We ran HSE06 hybrid DFT on TaN (P-62m) (+3.6% shear strain between [1-100] and [11-20]) and found that its D(E) averaged from about 0.2 eV below to about 0.2 eV above E_F is 0.066 states/eV per atom.
We ran mBEEF on PdAuSb₂ (P-3m1) (at 2 GPa) and found that its D(E) averaged from about 0.2 eV below to about 0.2 eV above E_F is 0.387 states/eV per atom and its Fermi velocity averaged over the Fermi surface is 8.061 10⁵ m/s.
We ran PBEsol+SOC on AlB2 (P6/mmm) (on the lattice of MgB2) and found that its D(E) averaged from about 0.2 eV below to about 0.2 eV above E_F is 0.143 states/eV per atom.
We ran OFR2 on Sn₃Si₂C₃ (Fmm2) (on the lattice of Ge3Si2C3) and found that its D(E) averaged from about 0.2 eV below to about 0.2 eV above E_F is 0.087 states/eV per atom.
We ran optB88-vdW on Ti2TaAl3 (Cmmm) and found that its D(E) averaged from about 0.2 eV below to about 0.2 eV above E_F is 0.670 states/eV per atom.
When Mn₄GaAlN₂ (P-6m2) is calculated with optPBE-vdW, the D(E) averaged from about 0.2 eV below to about 0.2 eV above E_F is 0.701 states/eV per atom, the degree of spin polarisation around E_F is -27.52 % and the largest local spin magnetic moment μ_spin is 1.747 μB.
We ran DFT (PBEsol) on NiAuAl₄ (P3m1) (on the lattice of NiCuAl4) (remark: doubtful) and found that its D(E) averaged from about 0.2 eV below to about 0.2 eV above E_F is 0.313 states/eV per atom.
We ran HSE12 on Au₄AgGa (Cmmm) (on the lattice of Au4CuGa) (remark: doubtful: it relaxed to a cell whose proportions differ from the given one's by over 8%) and found that its D(E) averaged from about 0.2 eV below to about 0.2 eV above E_F is 0.217 states/eV per atom.